DFT results

Q: What does r2SCAN give for Te-site P in Nb$_{5}$Te$_{4}$ in I4/m, No. 87 (1-in-12 replacement)?
A: The electronic density of states near the Fermi level (within about 0.4 eV) is 0.567 states/eV per atom.

Task: estimate the PBEsol result for the (11-20) surface of CsTiO6I in P312 (10.4 Å film).
Answer: γ$_{surf}$ 0.6 J/m2

Q: What does PBEsol give for the (100) surface of Ta4Mo in I4/m (18.2 Å film)?
A: The vacuum work function is 4.1 eV.

Q: What does LC-ωPBE give for a neutral missing vanadium atom in MgV$_{2}$Cl$_{6}$ in C2/m, No. 12 (supercell size: 27 atoms) (remark: not the ground state)?
A: The M$_{tot}$ per cell is 13 μ_B and the largest single-site spin moment (m$_{max}$) is 2.669 μ_B.

Task: estimate the v2-sregTM result for W3MoSi2C6 in P3m1.
Answer: electronic density of states near the Fermi level (within about 0.4 eV) 0.485 states/eV per atom

Q: What does LDA give for IrCo$_{3}$Ni$_{2}$ in P3m1, No. 156?
A: The electronic density of states near the Fermi level (within about 0.2 eV) is 1.385 states/eV per atom, the spin polarisation near the Fermi level is -30.72 % and the largest single-site spin moment (m$_{max}$) is 1.608 μ_B.

Q: What does PBEsol give for Sc-site Mg in BaSc$_{2}$Pt$_{2}$ in I4/mmm, No. 139 (1-in-10 replacement)?
A: The electronic density of states near the Fermi level (within about 0.4 eV) is 0.766 states/eV per atom.

Q: What does vdW-DF give for Zr substituting for Nb (site 2 of 2) in PtTiNb2S8 in P3m1 (1 in 8) (remark: doubtful: it includes the strain energy of another functional's geometry)?
A: The substitutional energy is -1.5 eV.